First-principles data

NiAs-type BaO by AM05 => electron effective mass m* 0.52 mₑ; vs expt.: BaO (phase not stated): electron mass 0.86 m_e (500 to 700 K, polaron, Hall mobility)
MnCu3Te4 [P-43m] by PET-OMat-S (machine-learned potential) => elastic stiffness constant C44 10.98 GPa, Poisson's ratio from the Hill-averaged bulk and shear moduli 0.276, polycrystalline longitudinal sound velocity 2.293 km s⁻¹, transverse sound velocity v_t of the polycrystalline aggregate 1.276 km s⁻¹, θ_D^el 142.9 K
W4Ir2PtAg [Pmm2], biaxial ε_∥ = -0.5%, (001) plane by PET-MAD-S 1.6 (machine-learned potential) => strain energy 1.230 meV atom⁻¹, direction-averaged in-plane stress σ_ip (positive for tension) -2.631 GPa
LaPd6Bi [P4/mmm] by MACE-MPA-0 (machine-learned potential) => E_form -0.5 eV per atom
CuAlTe2 [I-42d], -0.75% uniaxial strain along [001] by HSE06 hybrid DFT => unit-cell edge length a 6.089 Å, c lattice constant 11.92 Å, mass per unit volume 5.198 g/cc, mean nearest-neighbour distance 2.611 Å, shortest Cu–neighbor distance in the first coordination shell 2.605 Å, longest Cu–neighbour distance in the first coordination sphere 2.605 Å; vs expt.: unstrained CuAlTe2 (chalcopyrite, I-42d): a = 5.976, c = 11.8 Å (298 K), density 5.5 g/cm³
WPt7 [Fm-3m] by HSE06 hybrid DFT => E_form -0.1 eV per atom
NaAcFeH6 [P3m1] by DFT (PBEsol) (remark: doubtful) => mean high-frequency relative permittivity 7.146, static refractive index n(0) averaged over directions 2.673
Rb3Cs3Cd6AsP5 [P31m] by HSE06 hybrid DFT => unit-cell edge length a 7.718 Å, c lattice constant 11.21 Å, mass per unit volume 4.476 g/cc, mean nearest-neighbour distance 2.968 Å, shortest Cs–neighbor distance in the first coordination shell 3.853 Å, longest Cs–neighbour distance in the first coordination sphere 3.917 Å
Ti3Sn [Pm-3m], +2.25% shear deformation between [110] and [001] by AM05 => electronic DOS in a window of about ±0.2 eV centered on the Fermi energy 1.496 states/eV per atom, strain energy 2.594 meV atom⁻¹, tangential stress 2.120 GPa
Cd3Zn2Te5 [Cm], biaxial ε_∥ = +1.6%, (100) plane by DFT (PBEsol) => strain energy 3.372 meV atom⁻¹, direction-averaged in-plane stress σ_ip (positive for tension) 1.131 GPa
Cu6AlGe [P4/mmm], in the Cu6InGe lattice by r2SCAN meta-GGA => electronic DOS in a window of about ±0.2 eV centered on the Fermi energy 0.302 states/eV per atom
As4GeS8 [F-43m], pressurized to 4.5 GPa by PBEsol+D3 => electron effective mass m* 0.26 mₑ